Computed values

H bound to the Al vacancy in Al3Ti [I4/mmm, no. 139] (lowest-energy Al site, H coordinated by 2 Ti and 2 Al, vacancy formation energy included, H referenced to H2 gas and Al to the pure element) was studied in DFT-r2SCAN (remark: not checked against measurements), where its solution energy E_sol excluding zero-point energy equals 2.18 eV and its dissolution energy including zero-point vibrational energy equals 2.19 eV.
Within PBEsol on r2SCAN geometries, an excess Rh atom dissolved in fluorosilicate glass (SiOF) at 7% F (q = -1, midgap Fermi level, mean over the most stable site in each supercell) (remark: not checked against measurements; the glass is a bond-switching model) is found to have an incorporation energy with respect to bulk Rh of 5.64 eV and a solution energy relative to a free Rh atom of -1.03 eV.
An Au-on-Mo substitution (AuMo) in Mo2N [I41/amd, no. 141] was studied in PBEsol on r2SCAN geometries (remark: not checked against measurements; the host's order may not be its lowest; the perfect host can distort, which makes this less sure; may not be converged with the cell's size), where its E_sol(Au), μ_Au = E_bulk(Au), μ_Mo = E_bulk(Mo) equals 1.91 eV.
Ta at an interstitial site (Ta_i) in Si3Ti5 [P63/mcm, no. 193] was studied in RPBE on r2SCAN geometries (remark: not checked against measurements; it pushes an atom of Ti off its site), where its E_sol(Ta) vs. bulk Ta equals 2.87 eV.
One He atom in amorphous SiO2 of low density (at one cell's lowest site, centred 3.04 Å from the nearest atom of the undisturbed glass, closest contact He to O 3.04 Å) was studied in r2SCAN on r2SCAN+rVV10 geometries (remark: not checked against measurements; the glass is a bond-switching model), where its incorporation energy E_inc (free-gas reference, negative means bound) equals 0.00 eV.
An Ag-on-Si substitution (AgSi) in Si2Ta [P6222, no. 180] was studied in DFT-r2SCAN (remark: not checked against measurements), where its E_sol(Ag), μ_Ag = E_bulk(Ag), μ_Si = E_bulk(Si) equals 2.02 eV.
Cu_i in amorphous HfO2 (q = +2, midgap Fermi level, mean over the most stable site in each supercell) was studied in r2SCAN+rVV10 on r2SCAN geometries (remark: not checked against measurements; a learned potential made the glass; the glass settled further in some cells), where its incorporation energy with respect to bulk Cu equals 1.49 eV and its solution energy relative to a free Cu atom equals -2.64 eV.
Within rev-vdW-DF2 on r2SCAN+rVV10 geometries, one He atom in non-crystalline sp² BN (lowest-energy interstitial site of one cell, centre 3.08 Å from the nearest pristine host atom, shortest contact with the host He···B 3.08 Å) (remark: not checked against measurements; the glass is a bond-switching model) is found to have an incorporation energy E_inc (free-gas reference, negative means bound) of -0.07 eV.
Within HSE06 on r2SCAN geometries, an extra Mo atom in amorphous Ta2O5 (charge +2, Fermi level at mid-gap, mean over cells' lowest sites) (remark: not checked against measurements; a learned potential made the glass) is found to have a solution energy relative to a free Mo atom of -5.73 eV.
Within optB86b-vdW on r2SCAN geometries, a Mn-on-Ru substitution (MnRu) in AlRu [Pm-3m, no. 221] (remark: not checked against measurements) is found to have an E_sol(Mn), μ_Mn = E_bulk(Mn), μ_Ru = E_bulk(Ru) of 0.41 eV.
An Au-on-Ta substitution (AuTa) in CTa [Fm-3m, no. 225] was studied in RPBE on r2SCAN geometries (remark: not checked against measurements), where its E_sol(Au), μ_Au = E_bulk(Au), μ_Ta = E_bulk(Ta) equals 6.66 eV.
Within RPBE on rescaled r2SCAN geometries, O bound to the Al vacancy in Al3Sc [Pm-3m, no. 221] (O coordinated by 3 Al and 2 Sc, vacancy formation energy included, O referenced to O2 gas and removed Al to elemental Al) (remark: not checked against measurements) is found to have a solution energy E_sol excluding zero-point energy of -1.46 eV and an energy of dissolution (r2SCAN ZPVE included) of -1.44 eV.
Cu_i in amorphous Hf2Si2O5N2 (charge state 0, averaged over the lowest-energy site in each cell) was studied in HSE06 on r2SCAN geometries (remark: not checked against measurements; a learned potential made the glass; charge or spin leaves the guest in some cells), where its solution energy relative to a free Cu atom equals -1.13 eV.
Within HSE06 on r2SCAN geometries, a single Co atom inserted into an organosilicate glass network (SiCOH) with a 2:3 ratio of methyl groups to Si atoms (q = -1, midgap Fermi level, mean over the most stable site in each supercell) (remark: not checked against measurements; the glass is a bond-switching model) is found to have a solution energy relative to a free Co atom of 1.40 eV.
Within RPBE on r2SCAN geometries, a Ni-on-Ti substitution (NiTi) in B2Ti [P6/mmm, no. 191] (chemical-potential range limited by precipitation of the pure elements or by vacancies forming spontaneously, without other compounds as competing phases) (remark: not checked against measurements; may not be converged with the cell's size) is found to have a heat of solution of bulk nickel at the Ti-rich limit of 4.37 eV and a heat of solution of bulk nickel at the B-rich limit of 1.26 eV.
One Ar atom in HfO2 (amorphous) (lowest-energy interstitial site of one cell, centre 1.68 Å from the nearest pristine host atom, shortest contact with the host Ar···O 2.62 Å) was studied in rev-vdW-DF2 on r2SCAN+rVV10 geometries (remark: not checked against measurements; a learned potential made the glass; bonds of the glass change), where its incorporation energy E_inc (free-gas reference, negative means bound) equals 1.72 eV.